Computed values

| crystal | symmetry | functional | remark | formation energy per atom [eV/atom] |
|---|---|---|---|---|
| C$_{4}$H$_{8}$N$_{2}$O$_{2}$Te | P-1 | r²SCAN+D4 | - | -0.12 |
| Co$_{2}$Cu$_{7}$Sn$_{3}$ | P3m1 | DFT (PBEsol) | - | 0.07 |
| BiSbOS$_{2}$ | P4/nmm | r²SCAN+rVV10 | - | -0.79 |
| La$_{3}$Zn$_{2}$N$_{3}$P$_{2}$ | I4/mmm | MS-PBEl | doubtful: it includes the strain energy of another functional's geometry | -0.79 |
| Cs2Rb2Mg4Sb3As | I4mm | PET-OMAD-S (machine-learned potential) | - | -0.61 |
| Os$_{4}$Rh$_{5}$ | I4/mmm | DFT (PBEsol) | - | 0.02 |
| YZnIn | C2/m | DFT (PBEsol) | - | -0.48 |
| Ni4Cd3Al | I4/mmm | MACE-MPA-0 (machine-learned potential) | - | -0.09 |
| YScAlIn$_{3}$Te$_{6}$ | P1 | DFT (PBEsol) | - | -0.64 |
| Rb$_{3}$K$_{2}$LiBi$_{2}$ | R-3m | DFT (PBEsol) | - | -0.39 |
| Zn$_{2}$SnSiAs$_{4}$ | I-4 | PET-OMAD-S (machine-learned potential) | - | -0.15 |
| LaCo$_{12}$ | I4/mmm | DFT (PBEsol) | - | 0.02 |